Simulation summary

Formula & Case & Functional & Remark & Nuclear quadrupole interaction constant C_Q(¹¹⁵In) [MHz] \\
\hline
a-InGaZnO$_4$ (cooling rate 3 K/ps) & In atom (bonded to 6 O; 2.65 Å from the defect) at interstitial H (charge -1; as a hydroxyl; nearest metals In at 2.5 Å, In at 2.5 Å, In at 2.7 Å, Zn at 2.8 Å and Zn at 2.8 Å) & LAK on r2SCAN geometries & such values missed their lab check, which had only other elements; a learned potential made the glass; it may ionize in a larger cell; metals trap two of the electrons, and in HSE06 such forms are almost never as stable as charge +1; includes a lasting rearrangement of the glass; the sign means little, as η is near 1 & -96 \\